First-principles data

[r²SCAN] TiV2Mn [No. 71]: cell length a = 2.942 Å, lattice parameter b = 4.164 Å, c-axis length = 8.608 Å
[GGA-PBEsol] MgCd2Te2Se [No. 1]: harmonic mean of the directional hole effective masses = 0.250 m_0, E_mix (ref. MgCd2Te3 and MgCd2Se3, both Cc) = 12.05 meV/atom
[MS2] alpha-SnSe [No. 62], nanosheet, 3-layer: harmonic mean of the directional hole effective masses = 0.210 m_0
[r2SCAN+SOC] CaYPd6 [No. 123], neutral V_{Pd} (next to 8 Pd and 4 Y), relative to the pure elements, supercell of 32 atoms (remark: doubtful: it includes the strain energy of another functional's geometry): defect formation enthalpy ΔH_f = 1.37 eV
[r²SCAN] Ni3PdGe4 [No. 9]: mean density of states in a window of roughly ±0.4 eV centred on E_F = 0.306 states/eV per atom, E_mix (ref. NiGe and PdGe, both Pnma) = 27.33 meV/atom
[rMGGAC] LiSr2RuO6 [No. 225]: mean density of states in a window of roughly ±0.4 eV centred on E_F = 0.499 states/eV per atom
[optB86b-vdW] ordered In0.25Al0.75P0.5As0.5 [No. 115], Si_{Al} (next to 2 As and 2 P), substituted fraction x = 1/12: calculated largest spacing between adjacent energy levels near the Fermi level = 1.129 eV, calculated E_gap (HOMO-LUMO) = 0.000 eV
[HISS] IrPdSi2 [No. 11]: mean density of states in a window of roughly ±0.2 eV centred on E_F = 0.126 states/eV per atom
[BEEF-vdW] YZnNiGe2 [No. 119], Hf_{Y}, substituted fraction x = 1/5 (remark: doubtful: it includes the strain energy of another functional's geometry): substitutional energy = 1.76 eV
[r2SCAN+D3(BJ)] Hf3GeCN [No. 164], Si_{Ge}, substituted fraction x = 1/6: mean density of states in a window of roughly ±0.4 eV centred on E_F = 0.284 states/eV per atom
[GGA-PBEsol] CaPdNi3B [No. 191], neutral V_{Pd}, 36-atom host supercell: mean density of states in a window of roughly ±0.4 eV centred on E_F = 0.563 states/eV per atom
[MACE-MPA-0+D3(BJ) (machine-learned potential)] Y6S3Te5Se [No. 8]: G_H = 11.18 GPa, polycrystalline Young's modulus (Hill) = 29.14 GPa, largest normal-mode wavenumber at the simulation cell's Brillouin-zone center = 267.7 cm⁻¹, E_mix (ref. Y2SSe2 and Y2STe2, both R3m) = 11.54 meV/atom, polycrystalline Poisson's ratio ν (Hill average) = 0.303
[DFT-LDA] SrPd4Ag [No. 216], Ca_{Sr}, substituted fraction x = 1/4: mean density of states in a window of roughly ±0.4 eV centred on E_F = 0.616 states/eV per atom
[HSE] ordered W0.5Mo0.5S2, neutral S_{Mo} in a sheet, 24-atom host supercell: ionisation energy = 5.55 eV
[HSE] ordered Ge0.75Si0.25 [No. 160]: calculated largest spacing between adjacent energy levels near the Fermi level = 1.147 eV, calculated E_gap (HOMO-LUMO) = 1.147 eV
[HSE] KAuO2(100) [No. 63], 8.7 Å thick: surface formation energy = 0.19 J/m²